According to PBEsol on r²SCAN geometries, the recoil ejection of F from the surface of F-modified Mo(100) (2.5 F nm⁻² added to the bare surface) (momentum imparted along the outward normal to the topmost atom, F, held to the surface by 2 F-Mo bonds, 0.79 nm² surface cell at 0 K) (remark: the same calculation in r2SCAN missed its lab check on differences between elements' cohesive energies) has an energy required to fully detach neutral F without re-optimisation of any atomic positions of 5.87 eV.
At the PBEsol on r²SCAN geometries level, the recoil ejection of SiBr from the surface of surface obtained by adding 3.4 HBr units per nm² to clean Si(100) with p(2×2) dimer buckling (whole SiBr group kicked along the outward surface normal, 3 Si–Si bonds to the surface, group's Si atom 2.07 Å below the topmost atom, 1.18 nm² cell, 0 K) (remark: the same calculation in r2SCAN missed its lab check on differences between elements' cohesive energies) shows an energy to remove a neutral SiBr fragment to infinity without any relaxation of 6.41 eV.
According to RPBE on r²SCAN geometries, the recoil ejection of Zr from the surface of bare ZrN(100) (kick along the outward normal to the Zr atom, which has 5 Zr-N bonds to the surface and lies 0.14 Å below the highest atom, 0.84 nm² cell at 0 K) (remark: not checked against measurements; the free atom's calculated spin isn't the real one's) has an energy required to fully detach neutral Zr without re-optimisation of any atomic positions of 9.18 eV.
At the r²SCAN level, the recoil ejection of HfF from the surface of rearranged form of amorphous HfO2 with F, then modified (O replaced by 2 F: 0.8 per nm²) (kick along the outward surface normal applied to HfF as a unit, 2 Hf-O and 5 Hf-F surface bonds, Hf 1.77 Å beneath the topmost atom, 1.19 nm² supercell, T = 0 K) (remark: not checked against measurements; a learned potential made the glass) shows an energy to remove a neutral HfF fragment to infinity without any relaxation of 20.72 eV.
At the PBEsol on r²SCAN geometries level, the recoil ejection of Si from the surface of Si0.5Ge0.5(100)-(2×1) with one H on each dimer atom, then H replaced by F at 6.5 per nm² (kick along the outward normal to the Si atom and not to its ligands, which has 3 Si-F and 1 Si-Ge bonds to the surface or its ligands and lies 0.98 Å below the highest atom, 1.22 nm² cell at 0 K) (remark: not checked against measurements) shows an energy required to fully detach neutral Si without re-optimisation of any atomic positions of 17.96 eV.
According to HSE06 on r²SCAN geometries, the recoil ejection of N from the surface of β-Si3N4(0001) slab with 6.0 Si–H groups and 6.0 NH groups per nm² (N atom 1.01 Å below the topmost atom, with 3 N-Si bonds to the surface, recoil along the outward surface normal, 1.50 nm² cell, 0 K) (remark: not checked against measurements) has an energy required to fully detach neutral N without re-optimisation of any atomic positions of 11.21 eV.
At the r²SCAN+rVV10 on r²SCAN geometries level, the recoil ejection of N from the surface of GaN(0001), with H on three in four of the top Ga atoms (kick along the outward normal to the N atom, which has 4 N-Ga bonds to the surface and lies 2.31 Å below the highest atom, 1.05 nm² cell at 0 K) (remark: not checked against measurements) shows an energy required to fully detach neutral N without re-optimisation of any atomic positions of 8.42 eV.
At the r²SCAN level, the recoil ejection of Ga from the surface of bare In0.5Ga0.5As(110) slab (Ga atom 0.84 Å below the topmost atom, with 3 Ga-As bonds to the surface, recoil along the outward surface normal, 1.46 nm² cell, 0 K) (remark: not checked against measurements) shows an energy required to fully detach neutral Ga without re-optimisation of any atomic positions of 5.85 eV.
According to r²SCAN, the recoil ejection of TiCl4 from the surface of initially bare TiN(100), then modified (N replaced by 3 Cl: 2.8 per nm²) (kick along the outward normal to the group TiCl4 as a whole with ligands that it shared with its neighbours, which has 1 Ti-N and 4 Cl-Ti bonds to the surface and whose Ti lies 0.48 Å below the highest atom, 0.71 nm² cell at 0 K) (remark: not checked against measurements) has an energy to remove a neutral TiCl4 fragment to infinity without any relaxation of 7.43 eV.
At the RPBE on r²SCAN geometries level, the recoil ejection of O from the surface of initially bare Al(110), then modified (added O: 26.7 per nm²) (kick along the outward normal to the O atom, which has 2 O-Al bonds to the surface and is outermost, 0.90 nm² cell at 0 K) (remark: the same calculation in r2SCAN missed its lab check on differences between elements' cohesive energies) shows an energy required to fully detach neutral O without re-optimisation of any atomic positions of 8.38 eV.
At the r²SCAN level, the recoil ejection of Br from the surface of initially bare Ge(100), with buckled dimers (p(2×2)), then modified (added Br: 1.6 per nm²) (kick along the outward normal to the Br atom, which has 1 Br-Ge bond to the surface and is outermost, 1.28 nm² cell at 0 K) (remark: this method missed its lab check on differences between elements' cohesive energies) shows an energy required to fully detach neutral Br without re-optimisation of any atomic positions of 3.29 eV.
According to r²SCAN+rVV10 on r²SCAN geometries, the recoil ejection of MoO from the surface of O-doped ML MoS2, 8.6 nm⁻² of O on S sites (MoO (bridging ligands included) kicked normal to and out of the surface, 3 Mo-S, 2 Mo-O and 2 O-Mo bonds to the surface, Mo lying 1.63 Å below the top atom, 1.40 nm² lateral cell, 0 K) (remark: not checked against measurements) has an energy to remove a neutral MoO fragment to infinity without any relaxation of 14.83 eV.
According to HSE06 on r²SCAN geometries, the recoil ejection of Si from the surface of α-cristobalite SiO2(101) with 4.9 F per nm² (kick along the outward normal to the Si atom, which has 4 Si-O bonds to the surface and lies 2.44 Å below the highest atom, 1.63 nm² cell at 0 K) (remark: not checked against measurements) has an energy required to fully detach neutral Si without re-optimisation of any atomic positions of 21.54 eV.
According to r²SCAN, the recoil ejection of ZnCl from the surface of a-InGaZnO4 with OH (reconstructed), OH → Cl at 6.9 nm⁻² (ZnCl (bridging ligands included) kicked normal to and out of the surface, 3 Zn-O, 1 Zn-Cl and 2 Cl-Zn bonds to the surface, Zn lying 1.70 Å below the top atom, 1.16 nm² lateral cell, 0 K) (remark: not checked against measurements; a learned potential made the glass) has an energy to remove a neutral ZnCl fragment to infinity without any relaxation of 8.72 eV.
At the r²SCAN level, the recoil ejection of Ru from the surface of O-modified Ru(0001) (7.9 O nm⁻² added to the bare surface) (θ = 0° kick along the outward normal to Ru, anchored by 9 Ru-Ru and 2 Ru-O bonds, 1.16 Å below the highest atom, 0.76 nm² cell, 0 K) (remark: this method missed its lab check on differences between elements' cohesive energies) shows an energy required to fully detach neutral Ru without re-optimisation of any atomic positions of 8.91 eV.
According to PBEsol on r²SCAN geometries, the recoil ejection of O from the surface of fluorinated bixbyite In2O3(111), with 3.4 bridging F per nm² (kick 25° from the outward normal at a random open azimuth to the O atom, which has 3 O-In bonds to the surface and lies 0.63 Å below the highest atom, 1.78 nm² cell at 0 K) (remark: not checked against measurements) has an energy required to fully detach neutral O without re-optimisation of any atomic positions of 6.35 eV.